First-principles data

InSb₃Te₂ [P-3m1, #164] by r2SCAN+rVV10, from the optical spectrum => plasma frequency of the conduction electrons 3.45 eV
AlB2-type lutetium diboride [P6/mmm, #191] by r2SCAN, from the optical spectrum => plasma frequency of the conduction electrons 5.84 eV
Sr-Sn-Bi compound SrSnBi₂ [P4/mmm, #123] by r2SCAN+rVV10, from the optical spectrum => plasma frequency of the conduction electrons 6.88 eV
Ca-Cd compound CaCd₂ [Fd-3m, #227] by r2SCAN, from the optical spectrum => plasma frequency of the conduction electrons 5.90 eV
LiMgAu2 [Fm-3m] by r2SCAN, from the optical spectrum => plasma frequency of the conduction electrons 8.37 eV
Ba-In compound BaIn₆ [Cmmm, #65] by r2SCAN, from the optical spectrum => plasma frequency of the conduction electrons 5.66 eV
Ca-Tl-Pb compound CaTl₂Pb [P3₁21, #152] by r2SCAN, from the optical spectrum => plasma frequency of the conduction electrons 5.34 eV
potassium thorium selenide KTh₂Se₆ [Immm, #71] by r2SCAN+rVV10, from the optical spectrum => plasma frequency of the conduction electrons 3.97 eV
calcium gallium silicide CaGaSi [P-6m2, #187] by r2SCAN, from the optical spectrum => plasma frequency of the conduction electrons 4.50 eV
Na2Sr2Pd [I4/mmm] by r2SCAN, from the optical spectrum => plasma frequency of the conduction electrons 3.65 eV
Mg₂BC [P6₃/mmc, #194] by r2SCAN+rVV10, from the optical spectrum => plasma frequency of the conduction electrons 7.42 eV
bismuth niobium selenide BiNbSe₂ [P-6m2, #187] by r2SCAN+rVV10, from the optical spectrum => plasma frequency of the conduction electrons 4.83 eV
Li6HgBi [P-6m2] by r2SCAN+rVV10, from the optical spectrum => plasma frequency of the conduction electrons 3.51 eV
Pd-Pb compound PdPb [Pm-3m, #221], wavelength: 800, thickness: 10 by PBEsol, from the optical spectrum => plasma frequency of the conduction electrons 7.22 eV
Ca-Sn compound CaSn₂ [Cmcm, #63] by r2SCAN, from the optical spectrum => plasma frequency of the conduction electrons 6.04 eV
YRhSi [Pnma] by r2SCAN, from the optical spectrum => plasma frequency of the conduction electrons 2.98 eV
hafnium tritelluride [P2₁/m, #11] by r2SCAN, from the optical spectrum => plasma frequency of the conduction electrons 3.89 eV
Na-Ba-Bi compound NaBa₂Bi₃ [I4mm, #107] by r2SCAN+rVV10, from the optical spectrum => plasma frequency of the conduction electrons 4.74 eV
Mg-Ni-Pt-Sn compound Mg₃NiPt₂Sn₃ [P3m1, #156] by r2SCAN, from the optical spectrum => plasma frequency of the conduction electrons 6.61 eV
sodium beryllium arsenide NaBe₂As₂ [Pnma, #62] by r2SCAN+rVV10, from the optical spectrum => plasma frequency of the conduction electrons 3.50 eV
lutetium selenide LuSe₃ [P4/nmm, #129] by r2SCAN+rVV10, from the optical spectrum => plasma frequency of the conduction electrons 6.66 eV
Zr2Nb3 [I4/mmm], wavelength: 633, thickness: 10 by PBE, from the optical spectrum => plasma frequency of the conduction electrons 6.16 eV
Y₆B₇F₆ [Amm2, #38] by r2SCAN+rVV10, from the optical spectrum => plasma frequency of the conduction electrons 3.88 eV
LiPdGa2 [Fm-3m] by r2SCAN, from the optical spectrum => plasma frequency of the conduction electrons 7.24 eV
cesium silver chloride Cs₂AgCl₄ [I4/mmm, #139] by r2SCAN, from the optical spectrum => plasma frequency of the conduction electrons 1.77 eV
CoTeSeCl [C2/m] by r2SCAN+rVV10, from the optical spectrum => plasma frequency of the conduction electrons 2.61 eV
K-Ba-Au compound KBa₂Au₃ [P-3m1, #164], wavelength: 633, thickness: 10 by PBE, from the optical spectrum => plasma frequency of the conduction electrons 3.88 eV
K-Li-Au compound KLi₃Au₂ [P4/nmm, #129] by r2SCAN, from the optical spectrum => plasma frequency of the conduction electrons 5.28 eV
Ca-Sn compound CaSn [Cmcm, #63] by r2SCAN, from the optical spectrum => plasma frequency of the conduction electrons 2.91 eV
zirconium boride Zr₂B [P-3m1, #164], wavelength: 633, thickness: 10 by PBEsol, from the optical spectrum => plasma frequency of the conduction electrons 4.16 eV
ZrCuSiP [P4/nmm] by r2SCAN+rVV10, from the optical spectrum => plasma frequency of the conduction electrons 3.26 eV
Ba-Ca-Pd compound BaCaPd [I4mm, #107], wavelength: 532, thickness: 10 by PBEsol, from the optical spectrum => plasma frequency of the conduction electrons 1.48 eV